MgMoO₄ (space group P1̄) by r2SCAN -> shear modulus 12 GPa, Young's modulus 29 GPa
Ti₂TaAuHgC₂ (space group P2/m) by PBEsol -> shear modulus 80 GPa, Young's modulus 209 GPa
Ac₃V₂N₆ (space group I4/mmm) by r2SCAN -> shear modulus 75 GPa, Young's modulus 193 GPa
MnZrO4 (space group P2/c) by r2SCAN -> shear modulus 101 GPa, Young's modulus 261 GPa
PdSeS (space group P2₁2₁2₁) by r2SCAN+rVV10 -> shear modulus 24 GPa, Young's modulus 62 GPa
tetragonal WSi2 (space group I4/mmm) by r2SCAN -> shear modulus 208 GPa, Young's modulus 482 GPa; vs measured: shear modulus = 204 GPa, Young's modulus = 468 GPa
TiBe2C2 (space group P-3m1) by r2SCAN -> shear modulus 223 GPa, Young's modulus 507 GPa
Hf₂ZrTa₂Fe₂Os₅Ir₃Al₅ (space group C2) by r2SCAN -> shear modulus 139 GPa, Young's modulus 352 GPa
RhTe (space group P2₁/c) by r2SCAN+rVV10 -> shear modulus 55 GPa, Young's modulus 144 GPa
CaFe₃Co₂ (space group P6/mmm) by r2SCAN -> shear modulus 65 GPa, Young's modulus 165 GPa
Ti₃Si₂ (space group P6₃22) by r2SCAN -> shear modulus 91 GPa, Young's modulus 227 GPa
MnAl (space group Pnma) by r2SCAN -> shear modulus 73 GPa, Young's modulus 175 GPa
C14 MgCo₂ by r2SCAN -> shear modulus 56 GPa, Young's modulus 146 GPa
Nb₅Ga₃Al₁₈ (space group Cmmm) by r2SCAN -> shear modulus 95 GPa, Young's modulus 228 GPa
Na₂RhF₆ (space group P3̄1m) by r2SCAN -> shear modulus 24 GPa, Young's modulus 61 GPa
MgB₂C₂ (space group R3̄c) by r2SCAN -> shear modulus 105 GPa, Young's modulus 259 GPa
Sc₆N₅F (space group C2/m) by r2SCAN -> shear modulus 139 GPa, Young's modulus 333 GPa
SnF₃ (space group C2/c) by r2SCAN -> shear modulus 15 GPa, Young's modulus 33 GPa
K₂Pb₂Ti₂O₇ (space group P3̄) by r2SCAN -> shear modulus 19 GPa, Young's modulus 49 GPa
TiRh₃Ir₈ (space group P3̄m1) by r2SCAN -> shear modulus 206 GPa, Young's modulus 512 GPa
Y₂AlO₄I (space group Pbcm) by r2SCAN+rVV10 -> shear modulus 62 GPa, Young's modulus 159 GPa
CaAu(BF₄)F₆ (space group P3) by r2SCAN+rVV10 -> shear modulus 5 GPa, Young's modulus 13 GPa
BeIn₂S₄ (space group I4̄) by r2SCAN+rVV10 -> shear modulus 25 GPa, Young's modulus 65 GPa
KY₆O₆ (space group I4/mmm) by r2SCAN+rVV10 -> shear modulus 21 GPa, Young's modulus 55 GPa
Na2SrGeSb2(PO4)6 (space group R3) by r2SCAN -> shear modulus 39 GPa, Young's modulus 101 GPa
B2 PdCu (space group Pm3̄m) by r2SCAN -> shear modulus 50 GPa, Young's modulus 137 GPa
Th3PaC4 (space group C2/m) by r2SCAN+rVV10 -> shear modulus 80 GPa, Young's modulus 204 GPa
Y2PtSb2 (space group R3m) by r2SCAN -> shear modulus 42 GPa, Young's modulus 107 GPa
KCuIr2O6 (space group P-31m) by r2SCAN -> shear modulus 19 GPa, Young's modulus 50 GPa
GaTeBr (space group P3m1) by r2SCAN+D4 -> shear modulus 12 GPa, Young's modulus 30 GPa
Zr₂IrPd₂Cd₂ (space group I4/mmm) by r2SCAN -> shear modulus 32 GPa, Young's modulus 89 GPa
Rb₂Mo₃O₁₀ (space group Pnma) by r2SCAN+U+rVV10 -> shear modulus 25 GPa, Young's modulus 60 GPa